{"formula": "monoclinic Pd₂Cl₅F₃", "sg": "Cm", "case": "-3.6% biaxial strain parallel to (001)", "xc": "PBE0", "computed direct band gap [eV]": 2.060}
{"formula": "tetragonal SrRu₂As₂ (strontium ruthenium arsenide)", "sg": "I4/mmm", "xc": "DFT (r2SCAN)", "c-axis resistivity scaling figure of merit (ρ_0λ) [10⁻¹⁶ Ω m²]": 23.59}
{"formula": "ZnSiN2", "sg": "I-42d", "case": "-2% biaxial strain in the (110) plane", "xc": "HISS", "computed direct band gap [eV]": 5.390, "total energy per atom referenced to zero strain [meV per atom]": 12.48, "mean in-plane normal stress in the tension-positive convention [GPa]": -10.07}
{"formula": "Ag2Cu2Al7In", "sg": "Fmm2", "xc": "DFT (r2SCAN)", "mean atomic volume [Å³ per atom]": 17.7}